* O-covered Mo(110) (0.50 ML, threefold sites, 2×1), surface Mo atom (bonded to 2 O, H and 10 Mo; 1.1 Å below the adsorbate-free surface's top heavy atom; one of 3 alike) beside reacted trisilylamine (split into H6NSi3 (on Mo and O) and 3 × H (on Mo)), at a coverage of 0.89/nm²: r²SCAN ΔSCF on r²SCAN+rVV10 geometries (remark: its lab check passed, but had no case like this; other products may be lower) core-level Mo 3d5/2 binding energy (from the Fermi level, calibrated to one measured line) 228.32 eV, core-level Mo 3d5/2 binding-energy shift (relative to the substrate's own line) 0.42 eV, initial-state part of the Mo 3d5/2 shift (relative to the substrate's own line) 0.51 eV, final-state (screening) part of the Mo 3d5/2 shift (relative to the substrate's own line) -0.09 eV